Computed values

Within ωB97M-V//ωB97X-D3(BJ), the exchange reaction HfCl$_4$(g) + BBr$_3$(g) → HfBrCl$_3$(g) + BBr$_2$Cl(g) is found to have a transmission coefficient κ (Eckart tunneling, highest TS, 100 °C) of 1, a transmission coefficient κ (Eckart tunneling, highest TS, 200 °C) of 1, a transmission coefficient κ (Eckart tunneling, highest TS, 300 °C) of 1 and a transmission coefficient κ (Eckart tunneling, highest TS, 400 °C) of 1. Within r²SCAN molecular dynamics, the recoil ejection of AlCl(OH2) from the surface of HCl-modified (3.6 nm⁻²) reconstructed a-Al2O3 surface with OH (simulated at 0 K in a 1.11 nm² cell, one trajectory: AlCl(OH2) (3 Al-O bonds to the surface, Al 1.47 Å below the highest atom) kicked as a whole along the outward normal with 10.38 eV, the departing fragment being the kicked atoms plus any ligands held on them, less any that have broken away) (remark: may be off, as the trajectory didn't conserve energy well; a learned potential made the glass) is found to have an inward force on the departing fragment at 141.47 fs of 0.53 eV/Å, an inward force on the departing fragment at 189.79 fs of 0.88 eV/Å and an inward force on the departing fragment at 247.18 fs of 3.37 eV/Å. An ordered monolayer of the alcohol C12H26O (R-OH → RO* + ½ H2, R = dodecyl) on bare Ta(110) surface was studied in rev-vdW-DF2 (remark: this kind of calculation missed its lab check), where its most favourable monolayer density in terms of energy per molecule (of 3.72, 4.35 and 5.21) equals 3.72 molecules/nm². the aqueous cleavage of the Si-N bond of Si(NH2)3-NH2 (a cluster model of silicon nitride) by water (6 further explicit waters, in pure water, associative path) was studied in LC-ωPBE-D3(BJ)/SMD//B3LYP-D4 (remark: this method missed its lab check), where its free energy of the pre-reaction complex with respect to the isolated reactants at 25 °C equals 5.4 kJ mol⁻¹, its first transition-state free energy referenced to the reactants at infinite separation (silicon–oxygen bond formation, 25 °C) equals 63.8 kJ mol⁻¹, its ΔG of the first intermediate (adduct) vs. separated reactants at 25 °C equals -10.2 kJ mol⁻¹, its free energy of intermediate 2 (an adduct) with respect to the isolated reactants at 25 °C equals -16.3 kJ mol⁻¹, its Gibbs free energy of TS2 (Si–N bond cleavage) relative to the separated reactants at 25 °C equals -8.2 kJ mol⁻¹ and its G(product complex) − G(separated reactants) at 25 °C equals -79.2 kJ mol⁻¹. Within optB88-vdW//rev-vdW-DF2, SiH$_3$N(CH$_3$)$_2$ adsorbed on the Si-terminated TaSi$_2$(10$\bar{1}$2) surface precovered with 11.8 Si atoms/nm² (slab area 1.53 × 10⁻¹⁴ cm² per cell) (remark: the same calculation in rev-vdW-DF2 missed its lab check on clean surfaces; an adsorbed state may be short-lived; it binds differently on the clean surface) is found to have a weakening of adsorption relative to the clean surface (positive if weaker) of 0.38 eV. Ge replacing Hf near the interface of an amorphous HfO$_2$ layer on amorphous SiO$_2$ (at a depth of 0.1 Å in amorphous HfO$_2$ from interface 2, 7-fold coordinated by O) was studied in HSE06 hybrid DFT (remark: one site in one model; includes a wider rearrangement of the stack; not converged with the cell's size; this method missed its lab check), where its Hubbard U of the defect level, U_eff, with q = -1 as the middle charge state equals -1.02 eV. The (Si$_{\mathrm{Hf}}$–N$_{\mathrm{i}}$) defect complex in monoclinic hafnium dioxide (charge +2, spin 1/2, about C1 symmetry, nucleus: Hf with 7 O at 2.01 to 2.31 Å, 3.18 Å from the atom with the most spin) was studied in r²SCAN on HSE06 geometries, where its net spin within the atom's Voronoi cell equals 0.013 electrons. the aqueous equilibrium [Co(C3H2O4)(H2O)4]⁺ + C3H2O4²⁻ ⇌ [Co(C3H2O4)2(H2O)2]⁻ + 2 H2O (ligand, in any protonation state: malonate) was studied in PBE0-D3(BJ)/SMD//B3LYP-D4 with no outer waters (remark: the same calculation in ωB97M-V/SMD missed its lab check; the method's mean absolute error on like measurements is 10.0 log units), where its log K for binding at 25 °C equals 21.9.